DFT results

compound; case; theory; remark; result
N diffusion into the Ni/Si-terminated NiSi(111) surface; axes b < a < c, the most weakly bound atom of an adsorbed layer of 5.2 N atoms/nm² (4 per cell), with the others left on the surface, from its most stable site up to 2.15 Å deep to that 2.15 to 4.3 Å deep; r2SCAN+rVV10 + harmonic transition-state theory on rescaled rev-vdW-DF2 geometries and vibrations; "not checked against measurements; the layer reconstructs the surface, and other reconstructions may be lower"; "log10 of the rate coefficient in 1/s at 200 °C -2.3; log10 of the rate coefficient in 1/s at 300 °C 0.4; log10 of the rate coefficient in 1/s at 400 °C 2.3"
amorphous porous organosilicate (SiCOH) with a 2:3 molar ratio of methyl groups to silicon (Si27C18O45H54 structural model); reaction Si-O + H2O → Si-OH + H-O of one molecule with one Si-O bond, attack on the Si of an SiO4 unit at one 1.61 Å bond chosen for a low saddle point, leaving O shared by 2 Si with a bridging angle of 133°; transition-state theory on r2SCAN+rVV10; "not checked against measurements; the glass is a bond-switching model; may be several orders of magnitude too high; no tunnelling or back reaction"; "log10 of the rate constant in s⁻¹ from the pre-reaction complex at 25 °C -10.7; decadic logarithm of the rate in s⁻¹, normalised per bond, with the dissolved molecules in equilibrium with 1 bar of gas at 25 °C -11.0"
amorphous SiBCN with 8% H (modelled as Si28B24N54C8H10); reaction B-N + NH3 → B-NH2 + H-N of one molecule with one B-N bond, at one 1.45 Å bond picked as typical, with the attacked B bonded to 2 N and 1 C, and the leaving N to 1 B and 2 Si at angles of 104° and 116° to the bond; transition-state theory on r2SCAN+rVV10; "not checked against measurements; the glass is a bond-switching model; other bonds change too; this glass's gap and easiest reactions may be those of defects; includes the molecule's move from another atom, where it may react more easily; the attacked bond doesn't fully break; no tunnelling or back reaction"; "log10 of the rate constant in s⁻¹ from the pre-reaction complex at 400 °C -12.1; log10 of the rate constant in s⁻¹ from the pre-reaction complex at 900 °C -1.2"
non-crystalline SiO2; reaction Si-O + H2O → Si-OH + H-O of one molecule with one Si-O bond, attack on Si bonded to 4 O, cleaving one typical 1.63 Å bond to O that bridges 2 Si at 142°; transition-state theory on r2SCAN+rVV10; "not checked against measurements; a learned potential made the glass; may be several orders of magnitude too high; rough, as the saddle's unstable mode wasn't resolved; no tunnelling or back reaction"; "log10 of the rate constant in s⁻¹ from the pre-reaction complex at 25 °C -17.3; decadic logarithm of the rate in s⁻¹, normalised per bond, with the dissolved molecules in equilibrium with 1 bar of gas at 25 °C -17.4"
outward diffusion of H at the Ir(111) surface; 1.7 H atoms/nm², from its most stable site 2.15 to 4.3 Å deep to that up to 2.15 Å deep, no tunneling; BEEF-vdW + harmonic transition-state theory on rescaled rev-vdW-DF2 geometries and vibrations; -; "log10 of the rate coefficient in 1/s at 200 °C 7.2; log10 of the rate coefficient in 1/s at 300 °C 8.2; log10 of the rate coefficient in 1/s at 400 °C 8.9"
SiCO glass without hydrogen (carbon content 9 at.%, represented by Si42C10O64); reaction Si-O + H2O → Si-OH + H-O of one molecule with one Si-O bond, at one 1.68 Å bond selected for low transition-state and product energies, attacked Si coordinated by 3 O and 1 C, leaving O by 2 Si, Si–O–Si angle 125°; transition-state theory on r2SCAN+rVV10; "not checked against measurements; the glass is a bond-switching model; may be several orders of magnitude too high; no tunnelling or back reaction"; "log10 of the rate constant in s⁻¹ from the pre-reaction complex at 25 °C 6.2; decadic logarithm of the rate in s⁻¹, normalised per bond, with the dissolved molecules in equilibrium with 1 bar of gas at 25 °C 6.2"
inward diffusion of N at the Rh(111) surface; the most weakly bound atom of an adsorbed layer of 5.3 N atoms/nm² (3 per cell), with the others left on the surface, from its most stable site on the surface to that up to 2.15 Å deep; r2SCAN+rVV10 + harmonic transition-state theory on rescaled rev-vdW-DF2 geometries and vibrations; "not checked against measurements; the slab may have a lower magnetic state"; "log10 of the rate coefficient in 1/s at 200 °C -8.3; log10 of the rate coefficient in 1/s at 300 °C -4.6; log10 of the rate coefficient in 1/s at 400 °C -2.0"
O penetration into Ru(0001); O coverage 1.7 atoms/nm², from the most stable surface site to the most stable subsurface site up to 2.15 Å deep; r2SCAN+rVV10 + harmonic transition-state theory on rescaled rev-vdW-DF2 geometries and vibrations; -; "log10 of the rate coefficient in 1/s at 200 °C -31.3; log10 of the rate coefficient in 1/s at 300 °C -23.6; log10 of the rate coefficient in 1/s at 400 °C -18.2"
gas-phase reaction Al(acac)(CH3)2 → Al(CH3C(O)CHC(CH2)O)(CH3) + CH4; acac: acetylacetonate; transition-state theory on ωB97M-V//PBE0-D3(BJ) with Lindemann falloff; this method missed its lab check on main-group rates; base-10 logarithm of the reaction rate constant in s⁻¹ at 300 °C in N2 at 100 Pa -8.2
outward diffusion of B at the ferromagnetic Co(0001) surface; B_sub → B_ads at 2.1 atoms nm⁻², minimum-energy sites, subsurface site taken within the first 2.15 Å; r2SCAN+rVV10 + harmonic transition-state theory on rescaled rev-vdW-DF2 geometries and vibrations; not checked against measurements; "log10 of the rate coefficient in 1/s at 200 °C -6.9; log10 of the rate coefficient in 1/s at 300 °C -3.5; log10 of the rate coefficient in 1/s at 400 °C -1.0"
gas-phase reaction SiF3CH3 → CH3F + SiF2; -; transition-state theory on PBE0-D3(BJ) with Lindemann falloff; the same calculation in ωB97M-V missed its lab check on main-group rates; base-10 logarithm of the reaction rate constant in s⁻¹ at 300 °C in N2 at 100 Pa -31.7
amorphous Al2O3; reaction Al-O + CH3OH → Al-OCH3 + H-O of one molecule with one Al-O bond, at one 1.81 Å bond picked as typical, with the attacked Al bonded to 4 O, and the leaving O to 4 Al at angles of 105°, 106° and 109° to the bond; transition-state theory on r2SCAN+rVV10; "not checked against measurements; a learned potential made the glass; other bonds change too; the search is unsure in glasses with a metal; includes the molecule's move from another atom, where it may react more easily; a higher saddle may lie on the way; no tunnelling or back reaction"; "log10 of the rate constant in s⁻¹ from the pre-reaction complex at 400 °C 2.6; log10 of the rate constant in s⁻¹ from the pre-reaction complex at 900 °C 7.1"